{"compound": "triclinic ISi₂Te₂", "space_group": "P-1", "system": "two-dimensional (2D) nanosheet, 1 ML", "method": "rVV10", "electron affinity [eV]": 3.79}
{"compound": "Sr3PbTe4", "space_group": "P4/mmm", "system": "(110) surface, 6.6 Å film", "method": "r2SCAN", "electron affinity [eV]": 2.69}